{"compound": "Mg₂ZnN₂", "space_group": "I4/mmm", "method": "GGA-PBEsol", "lowest q = 0 optical phonon frequency ν_opt (minus sign if imaginary) [cm-1]": 161.0}